formula & system & functional & remark & result \\
\hline
aqueous Ge-Si scission with H$_{3}$PO$_{4}$ as the etching species (GeH$_{2}$(SiH$_{3}$)-SiH$_{3}$ cluster for SiGe) & 3 further explicit waters, etchant at 1 mol/L, direct path with no adduct & PBE0-D3(BJ)/SMD//B3LYP-D4 & this method missed its lab check; the change with temperature is unreliable; ωB97M-V's barriers for Ge and SiGe are far above those from measured etch rates & log10 of the Eyring rate per bond in s⁻¹ (80 °C, 1 mol/L of etchant) -15.3; log10 of the Eyring rate per bond in s⁻¹ (160 °C, 1 mol/L of etchant) -11.9 \\
AsH$_{3}$ on Si(111) terminated by one CH$_{3}$ group per surface Si atom & coverage 0.87 per nm², intact & ωB97M-V//r2SCAN+rVV10 & not checked against measurements & adsorption energy (negative if bound) -0.17 eV \\